Simulation summary

Sr3Re2O9 [R-3m] by r2SCAN meta-GGA → states at the Fermi level 0.33 per eV per atom
TaVRuAl [F-43m] by r2SCAN meta-GGA → states at the Fermi level 0.037 per eV per atom
LaSb [P4/mmm] by r2SCAN+rVV10 → states at the Fermi level 0.34 per eV per atom
TiZn12 [I4/mmm] by r2SCAN meta-GGA → states at the Fermi level 0.21 per eV per atom
Pd2Cu2Au [C2/m] by r2SCAN meta-GGA → states at the Fermi level 0.30 per eV per atom
Zn5Bi [P6/mmm] by r2SCAN meta-GGA → states at the Fermi level 0.32 per eV per atom
Ag5Sn2 [C2/c] by r2SCAN meta-GGA → states at the Fermi level 0.28 per eV per atom
Ti3VRu2 [P4/mmm] by r2SCAN meta-GGA → states at the Fermi level 0.57 per eV per atom
Pd4Pt5 [Immm] by r2SCAN meta-GGA → states at the Fermi level 1.86 per eV per atom
TiTaGaC [P63mc] by r2SCAN meta-GGA → states at the Fermi level 0.27 per eV per atom
Yb3GeO [Pnma] by r2SCAN meta-GGA → states at the Fermi level 0.29 per eV per atom
Zr3ZnAl3 [C2/m] by r2SCAN meta-GGA → states at the Fermi level 0.54 per eV per atom
V3Ni4Si4 [Immm] by r2SCAN meta-GGA → states at the Fermi level 0.38 per eV per atom
Sr2Cu4SnGe3 [P-4m2] by r2SCAN meta-GGA → states at the Fermi level 0.37 per eV per atom
Gd2Cr2C3 [C2/m] by r2SCAN meta-GGA → states at the Fermi level 0.54 per eV per atom
Zr2TaPt [P4/mmm] by r2SCAN meta-GGA → states at the Fermi level 0.78 per eV per atom
SrCa4Pt2 [P21/m] by r2SCAN meta-GGA → states at the Fermi level 0.42 per eV per atom
Y6Ni2Rh [Immm] by r2SCAN meta-GGA → states at the Fermi level 0.79 per eV per atom
Cs4CuSb2Br12 [C2/m] by r2SCAN+U+rVV10 → states at the Fermi level 0.15 per eV per atom
Sr2Rh2Br [P63/mmc] by r2SCAN+rVV10 → states at the Fermi level 0.49 per eV per atom
Sr2CoPtO6 [P21/c] by r2SCAN+U → states at the Fermi level 0.38 per eV per atom
La3NiZn2 [Pnma] by r2SCAN meta-GGA → states at the Fermi level 0.81 per eV per atom
In3Te2Se2 [C2/m] by r2SCAN+rVV10 → states at the Fermi level 0.20 per eV per atom
YHf3 [P63/mmc] by r2SCAN meta-GGA → states at the Fermi level 0.73 per eV per atom